Computed values

low-density a-InGaZnO4 (ρ = 5.24 g/cm³), Zn atom (bonded to 5 O at 1.91 to 2.42 Å), no defects, quench #2
functional: r²SCAN with semicore states
remark: such values missed their lab check; a learned potential made the glass
⁶⁷Zn NQCC (C_Q): -31.4 MHz

m-HfO2, Cu at an interstitial site, lowest-energy structure taken separately for each charge
functional: r²SCAN
remark: not checked against measurements
Ω_rel for q = -1 with EF at the valence-band maximum: 12.5 Å^3
relaxation volume (charge state -1, electron reservoir at the CBM): 11.6 Å^3
biaxial strain coefficient of the formation energy ((001) plane, tensile strain positive) in charge state -1, Fermi energy at the valence-band maximum: -193 meV/%
slope of defect formation energy vs. tensile strain, uniaxial stress along [100], charge -1, Fermi level at the valence band edge: -145 meV/%

amorphous SiO2 with a surface OH density of 4.1 nm⁻², gain peak (mostly the rock of CH3 bonded to N; the lower in wavenumber of 2 such) in the infrared difference spectrum (after less before, reacting groups only, field normal to the surface, 20 cm-1 line width) of the step O-H* + SiMe2(NMe2)2 → O-SiMe(NMe2)2* + CH4, in-plane cell area of 1.5 nm²
functional: r²SCAN+rVV10
remark: such values missed their lab check in r2SCAN+rVV10; one small patch, and a learned potential made the glass; the product may have lower forms
harmonic vibrational wavenumber ν̃: 1154 1/cm

H at the (221)[1-10] Σ9 STGB of bcc Mo, interstitial site, solute coverage 3.36 atoms/nm²
functional: PBEsol + Landauer transport
remark: the same calculation in r2SCAN missed its lab check on pure metals' clean boundaries; may not be converged
excess specific resistance relative to the clean boundary: 0.044 fΩ m²
RA: 0.890 fΩ m²
mean electron reflectance: 52.4 %
area-normalised Landauer conductance, G/A: 0.5888 ×10¹⁵ S/m²

dissociation of adsorbed Al(CH3)ClF into Al(CH3)Cl* and F* on Al-terminated RuAl(100)
functional: rev-vdW-DF2
transition-state Al–F bond length for the bond being broken: 3.29 Å
magnitude of the imaginary frequency at the transition state in the rigid-slab approximation: 104 1/cm
transition-state net Bader charge of the adsorbate: -0.60 e
zero-point vibrational energy correction to the forward reaction barrier: -0.03 eV

otherwise H-covered Si(110), band of the bend of SiH bonded to three Si (the lower in wavenumber of 2 such; 2 modes per cell) at the reacting site after the step Si2H6(g) → SiH3* + SiH3* (at two bonded surface atoms (bare Ge and bare Ge)), 1.3 nm² cell
functional: PBEsol
remark: not checked against measurements; the product may have lower forms
per-cell infrared absorption intensity for light polarized normal to the surface: 0.7 km/mol

N* on Ru(10-11)
functional: rev-vdW-DF2
shortest interfacial N–Ru bond, adsorbate N to surface Ru: 2.01 Å

CHCCHO(ads) → CHCCH(ads) + O(ads) on the Cu(111) surface
functional: rev-vdW-DF2
remark: not checked against measurements
reaction energy for separately adsorbed reactants and products: 0.74 eV

anatase (TiO2), Cu at an interstitial site
functional: DD-RSH-CAM
remark: a lower state may be missing; less sure for a partly filled d or f shell; this method missed its lab check
(3+/2+) defect level above the top of the valence band: 0.93 eV
(3+/2+) defect level below the bottom of the conduction band: 3.73 eV
(2+/+) defect level above the top of the valence band: 4.55 eV
(2+/+) defect level below the bottom of the conduction band: 0.11 eV